At the r2SCAN with HSE06 band edges level, Pb on Bi's site in Bi2WO6 in Pca21 (site 4a at 0.02 0.08 0) shows a full width at half maximum of the emission band at 300 K for electron capture at charge 0 of 0.60 eV. At the HSE06 level, a missing Si atom adjacent to an As-on-Si substitution in low quartz (silica) (remark: As_Si–v_Si(+1) may not be converged) shows a total magnetization for charge state q = +1 of 2 μ_B. At the r²SCAN level, a N-on-O substitution adjacent to a Cl-on-O substitution in alpha-alumina shows an E_rel (lowest found at r = 3.79 Å, q = 0, zero at the nearest pair) of 0.01 eV, an E_rel (lowest found at r = 3.96 Å, q = 0, zero at the nearest pair) of 0.20 eV and an E_rel (lowest found at r = 4.34 Å, q = 0, zero at the nearest pair) of 0.21 eV. According to r2SCAN+rVV10, KLiSnTe₂ in C2/m has a Li–Te nearest-neighbor distance of 2.74 angstrom, a Sn–Te nearest-neighbor distance of 2.93 angstrom and a K–Te nearest-neighbor distance of 3.64 angstrom. At the r2SCAN with HSE06 band edges level, an interstitial N atom in 4H-silicon carbide (under the most favorable growth conditions for the defect) shows a defect formation energy of the +3 charge state for E_F at the valence band edge of 4.78 eV, a defect formation energy of the +2 charge state for E_F at the valence band edge of 4.33 eV, a defect formation energy of the +1 charge state for E_F at the valence band edge of 4.62 eV, a defect formation energy of the 0 charge state for E_F at the valence band edge of 5.63 eV and a defect formation energy of the -1 charge state for E_F at the valence band edge of 7.88 eV. At the HSE06 level, an interstitial H atom in wolframite indium niobate (remark: further charges may be stable) shows a (+/0) defect level above the top of the valence band of 4.30 eV and a (+/0) defect level below the bottom of the conduction band of 0.58 eV. At the r2SCAN+rVV10 with HSE06 band edges level, Sc vacancy in Na3NdSc2Te6 in C2/m (in the growth that favours it most) (remark: further charges may be stable) shows a ΔH_f (E_F = E_VBM + E_g/2) of 1.20 eV. According to r2SCAN with HSE06 band edges, interstitial O in RbNdMo2O8 in Pbcn has a zero-phonon line (ZPL) for hole capture at q = -2 of 2.82 eV, a reorganisation energy λ for hole capture by a centre of charge -2 of 1.14 eV, an avg. phonon energy (h⁺ capture at q = -2) of 42 meV, a HR factor S, lower limit (h⁺ capture, charge state -2) of 27.3, a classical energy barrier for hole capture by multiphonon emission at charge -2 of 0.62 eV and a luminescence peak if a centre of charge -2 captures a hole radiatively of 1.68 eV. According to r2SCAN+rVV10 with HSE06 band edges, a Zr-on-Dy substitution in DyAl₃Cl₁₂ in P3₁12 (under the most favorable growth conditions for the defect) has a defect formation energy of the +1 charge state for E_F at the valence band edge of -2.03 eV, a defect formation energy of the 0 charge state for E_F at the valence band edge of 0.53 eV and a defect formation energy of the -1 charge state for E_F at the valence band edge of 5.39 eV. At the r2SCAN+rVV10 level, a (0 0 1) slab of CsBi₂Br₇ in P1̄ (Br-terminated, with Br and Bi beneath, from the bulk band edges) shows an EA of 4.1 eV. According to r²SCAN, a neutral missing Ge atom in barium tetragermanate (BaGe₄O₉) in P321 (Wyckoff position 6g (0.15, 0.66, 0.59), Ge-rich limit) has a defect formation energy of 9.0 eV. At the HSE06 level, Se vacancy in Cu2MoSe4 in P-42m shows a (+/0) defect level above the top of the valence band of 0.15 eV and a (+/0) defect level below the bottom of the conduction band of 1.21 eV.